gold (No. 225), freestanding 1.19 nm thick membrane with (111) surface orientation, made, 5 atomic planes, ordered array of 6.8 N adatoms per nm² on the upper surface, at 300 K, current flow in the [1-21] direction by r²SCAN (remark: not checked against measurements; the adsorbed layer is unstable against desorbing as molecules) => ballistic conductance per width (Fermi level shifted by -0.2 eV) 10.0 G₀/nm, ballistic conductance per width (Fermi level shifted by -0.1 eV) 9.62 G₀/nm, ballistic conductance per width (Fermi level shifted by +0.1 eV) 8.32 G₀/nm, ballistic conductance per width (Fermi level shifted by +0.2 eV) 7.88 G₀/nm
diplatinum silicide (No. 139), freestanding 1.22 nm thick membrane with (112) surface orientation, made, 6-monolayer film, J ∥ [1-10], 300 K by RPBE on rescaled r²SCAN geometries (remark: not checked against measurements) => ballistic conductance per width 6.40 G₀/nm, ballistic conductance per cross-sectional area 0.401 ×10¹⁵ S/m², ratio to the bulk's ballistic conductance per area 0.753, ratio to the bulk's conductivity (at the same constant relaxation time) 0.474
niobium arsenide (No. 109), freestanding 2.95 nm thick membrane with (001) surface orientation, made, thickness: 20 atomic layers, termination: asymmetric (Nb on top), temperature: 300 K, transport axis: in-plane <100> with the higher conductance by RPBE on rescaled r²SCAN geometries (remark: not checked against measurements) => ballistic conductance per width 7.62 G₀/nm, ballistic conductance per cross-sectional area 0.199 ×10¹⁵ S/m², ratio to the bulk's ballistic conductance per area 3.72, ratio to the bulk's conductivity (at the same constant relaxation time) 2.83, share of the ballistic conductance in the majority spin channel 48 %
HfSi2 (Cmcm), free-standing 1.09 nm thick (001) film, 6 atomic layers, 300 K, current along [1-10] by PBEsol on rescaled r²SCAN geometries (remark: not checked against measurements) => ballistic conductance per width 3.96 G₀/nm, ballistic conductance per cross-sectional area 0.283 ×10¹⁵ S/m², ratio to the bulk's ballistic conductance per area 1.09, ratio to the bulk's conductivity (at the same constant relaxation time) 1.21
molybdenum (No. 229), freestanding 4.91 nm thick membrane with (110) surface orientation, made, 22-monolayer film, J ∥ [001], 300 K by PBEsol + non-self-consistent spin-orbit coupling on rescaled r²SCAN geometries (remark: not checked against measurements) => ballistic conductance per width (Fermi level shifted by -0.2 eV) 77.1 G₀/nm, ballistic conductance per width (Fermi level shifted by -0.1 eV) 77.2 G₀/nm, ballistic conductance per width (Fermi level shifted by +0.1 eV) 82.6 G₀/nm, ballistic conductance per width (Fermi level shifted by +0.2 eV) 90.5 G₀/nm
platinum dialuminide (No. 225), freestanding 1.25 nm thick membrane with (110) surface orientation, made, 6-monolayer film, J ∥ [1-10], 300 K by RPBE on rescaled r²SCAN geometries (remark: not checked against measurements) => ballistic conductance per width (Fermi level shifted by -0.2 eV) 10.1 G₀/nm, ballistic conductance per width (Fermi level shifted by -0.1 eV) 9.87 G₀/nm, ballistic conductance per width (Fermi level shifted by +0.1 eV) 10.2 G₀/nm, ballistic conductance per width (Fermi level shifted by +0.2 eV) 10.4 G₀/nm
rhenium (No. 194), freestanding 0.89 nm thick membrane with (0001) surface orientation, made, 4-monolayer film, J ∥ [11-20], 300 K by RPBE on rescaled r²SCAN geometries (remark: not checked against measurements) => ballistic conductance per width 12.7 G₀/nm, ballistic conductance per cross-sectional area 1.09 ×10¹⁵ S/m², ratio to the bulk's ballistic conductance per area 0.993, ratio to the bulk's conductivity (at the same constant relaxation time) 1.23
AuAl2 (Fm-3m), free-standing 3.12 nm thick (111) film, 27 atomic layers, both faces Al-terminated and cut 0.87 Å above the next Au layer, 300 K, current along [1-21] by r²SCAN (remark: not checked against measurements) => ballistic conductance per width 25.4 G₀/nm, ballistic conductance per cross-sectional area 0.631 ×10¹⁵ S/m², ratio to the bulk's ballistic conductance per area 0.853, ratio to the bulk's conductivity (at the same constant relaxation time) 0.642
zirconium disilicide (No. 63), freestanding 1.1 nm thick membrane with (001) surface orientation, made, 6-monolayer film, J ∥ [100], 300 K by PBEsol + non-self-consistent spin-orbit coupling on rescaled r²SCAN geometries (remark: not checked against measurements) => ballistic conductance per width (Fermi level shifted by -0.2 eV) 6.05 G₀/nm, ballistic conductance per width (Fermi level shifted by -0.1 eV) 5.77 G₀/nm, ballistic conductance per width (Fermi level shifted by +0.1 eV) 5.14 G₀/nm, ballistic conductance per width (Fermi level shifted by +0.2 eV) 4.24 G₀/nm
palladium monosilicide (No. 62), freestanding 0.84 nm thick membrane with (100) surface orientation, made, 12-atomic-layer slab, both surfaces Si-terminated, unrelaxed spacing of 0.97 Å to the subsurface Pd layer, T = 300 K, transport along [001] by RPBE on rescaled r²SCAN geometries (remark: not checked against measurements) => ballistic conductance per width (Fermi level shifted by -0.2 eV) 3.51 G₀/nm, ballistic conductance per width (Fermi level shifted by -0.1 eV) 2.76 G₀/nm, ballistic conductance per width (Fermi level shifted by +0.1 eV) 2.96 G₀/nm, ballistic conductance per width (Fermi level shifted by +0.2 eV) 4.11 G₀/nm
vanadium disilicide (No. 180), freestanding 2.32 nm thick membrane with (0001) surface orientation, made, 11-monolayer film, J ∥ [11-20], 300 K by r²SCAN (remark: not checked against measurements; magnetic here, unlike the bulk, perhaps spuriously) => ballistic conductance per width 7.48 G₀/nm, ballistic conductance per cross-sectional area 0.250 ×10¹⁵ S/m², ratio to the bulk's ballistic conductance per area 0.612, ratio to the bulk's conductivity (at the same constant relaxation time) 0.671, share of the ballistic conductance in the majority spin channel 45 %
titanium (No. 194), freestanding 0.51 nm thick membrane with (10-10) surface orientation, made, 4-atomic-layer slab, Ti termination on both sides, each cut 0.85 Å above the adjacent layer, 300 K, current ∥ [0001] by PBEsol on rescaled r²SCAN geometries (remark: not checked against measurements; a lower magnetic state may have been missed; functionals differ widely on its moments) => ballistic conductance per width 6.27 G₀/nm, ballistic conductance per cross-sectional area 0.966 ×10¹⁵ S/m², ratio to the bulk's ballistic conductance per area 1.31, ratio to the bulk's conductivity (at the same constant relaxation time) 0.925, share of the ballistic conductance in the majority spin channel 44 %